Calculated properties

We ran harmonic transition-state theory on optB88-vdW//rev-vdW-DF2 on the reaction Ru(cymene)(tmm)* → Ru(tmm)* + cymene* on Ru(0001) precovered with 1.9 tmm per nm² (1.59 nm² cell, cymene: p-cymene, tmm: trimethylenemethane) (remark: the same calculation in rev-vdW-DF2 missed its lab check on clean surfaces' barriers; DFT didn't follow the whole path; may be too fast, as any rise to the separated fragments isn't counted) and found that its log10(k_f/s⁻¹) at 200 °C is -0.5, its log10(k_f/s⁻¹) at 300 °C is 1.9, its log10(k_f/s⁻¹) at 400 °C is 3.6 and its log10 γ (reaction probability per gas-phase collision with the surface, no blocking by the layer, 300 °C) is -5.2.